{"formula": "amorphous InGaZnO4 of low density (5.24 g/cm³)", "case": "In atom (neighbours O at 2.09, 2.10, 2.11, 2.24 and 2.42 Å; nearest metal Ga at 3.05 Å; 3.4 Å from the defect) at interstitial H (charge +1; as a hydroxyl; nearest metals Zn at 2.4 Å, Zn at 2.4 Å, Zn at 2.7 Å, In at 2.8 Å and Ga at 2.9 Å)", "xc": "LAK ΔSCF on r²SCAN geometries", "remark": "not checked against measurements; a learned potential made the glass; includes a lasting rearrangement of the glass; without the cell's charged background, about 0.2 eV higher per unit of positive charge", "In 3d chemical shift in binding energy, referenced to the average of all In sites in the defect-free film [eV]": 0.32}
{"formula": "amorphous In-Zn oxide (In:Zn = 5:1)", "case": "In atom (neighbours O at 2.12, 2.17, 2.18, 2.22 and 2.38 Å; H at 1.95 Å; nearest metal In at 3.06 Å; 1.92 Å from the defect) at an O vacancy holding one H (charge +1; as H on metal; the missing O was bonded to 3 In; nearest metals In at 1.9 Å, In at 2.0 Å, In at 2.1 Å, In at 3.6 Å and In at 3.7 Å)", "xc": "HSE06 ΔSCF on r²SCAN geometries", "remark": "not checked against measurements; a learned potential made the glass; without the cell's charged background, about 0.2 eV higher per unit of positive charge", "In 3d chemical shift in binding energy, referenced to the average of all In sites in the defect-free film [eV]": 0.42}
{"formula": "amorphous indium gallium oxide with an atomic In:Ga ratio of 1:1", "case": "nearest metal to an H on metal at an O vacancy holding one H (charge -1; with two electrons trapped on metals)", "xc": "LAK ΔSCF on r²SCAN geometries", "remark": "not checked against measurements; a learned potential made the glass; without the cell's charged background, about 0.2 eV higher per unit of positive charge; most sites may ionize in a larger cell; some sites aren't minima in HSE06; most sites are probably less stable than at charge +1", "In 3d core-level shift (CLS) averaged over 12 In sites and referenced to the mean In binding energy in the defect-free film [eV]": -0.23, "minimum In 3d core-level binding-energy shift over 12 In sites (relative to the In mean in the defect-free film) [eV]": -0.75, "In 3d core-level shift (CLS) from the mean In 3d BE of the defect-free film, maximum across the 12 sites that are In [eV]": 0.00, "In 3d core-level binding energy shift relative to the In average in the defect-free film, averaged over the 9 sites bonded to 4 O and 1 H [eV]": -0.21, "In 3d core-level binding energy shift relative to the In average in the defect-free film, averaged over the 3 sites bonded to 5 O and 1 H [eV]": -0.30}